AgRuSc$_4$ (space group P4/mmm); HSE06 hybrid DFT; density of states N(E) averaged over approximately E$_F$ ± 0.4 eV: 0.608 states/eV per atom
RhIr$_{27}$Ti$_4$ (space group Cmmm); SCAN; density of states N(E) averaged over approximately E$_F$ ± 0.4 eV: 0.715 states/eV per atom
ordered Ta$_{1.5}$Nb$_{0.5}$NiSi$_2$ (space group Cm); BEEF-vdW; density of states N(E) averaged over approximately E$_F$ ± 0.4 eV: 0.317 states/eV per atom; mixing energy relative to Nb$_2$NiSi$_2$ and Ta$_2$NiSi$_2$ in the Immm structure: -1.454 meV/atom
Ti$_4$C$_3$Sb (space group P6$_3$/mmc), carbon-site phosphorus (site 1 of 2), 16.7% P; LAK; density of states N(E) averaged over approximately E$_F$ ± 0.4 eV: 0.414 states/eV per atom
Ga$_3$AuPd$_2$Mg$_3$ (space group P$\bar{6}$2m); r2SCAN meta-GGA (remark: doubtful); density of states N(E) averaged over approximately E$_F$ ± 0.4 eV: 0.287 states/eV per atom
La2ZrRh4Sb3 (space group P-4m2), neutral Zr-on-Rh antisite (site 3 of 3), 30-atom cell; HISS; density of states N(E) averaged over approximately E$_F$ ± 0.4 eV: 0.547 states/eV per atom
Ta4V3 (space group P6/mmm), neutral Ta-on-V antisite, 28-atom cell; HSE06 hybrid DFT; density of states N(E) averaged over approximately E$_F$ ± 0.4 eV: 0.680 states/eV per atom
AlGaNAs (space group P222$_1$), arsenic-site selenium, 1 in 8; HSE06 hybrid DFT; density of states N(E) averaged over approximately E$_F$ ± 0.4 eV: 0.058 states/eV per atom
ordered BaCu$_2$As$_{0.5}$Sb$_{1.5}$ (space group C222), antimony-site phosphorus (4-fold site), 1 in 9; r2SCAN meta-GGA; density of states N(E) averaged over approximately E$_F$ ± 0.4 eV: 0.347 states/eV per atom
NbMoCo4 (space group P-6m2), neutral Nb vacancy, 36-atom cell; DFT (PBEsol); density of states N(E) averaged over approximately E$_F$ ± 0.4 eV: 1.490 states/eV per atom; spin polarization near the Fermi level: -4.90 %; net spin magnetisation per cell: 8.984 μB; maximum site-projected spin moment: 0.797 μB
Ni2Si (space group P-62m); DFT (PBEsol) (remark: doubtful: the average over energy may be far from the value at the Fermi level itself, and can even change the other way); density of states N(E) averaged over approximately E$_F$ ± 0.4 eV: 0.440 states/eV per atom
GaB3N2P2 (space group Cm), Si substituting for Ga (3-fold site), 1 in 4; DFT-LDA; density of states N(E) averaged over approximately E$_F$ ± 0.4 eV: 0.132 states/eV per atom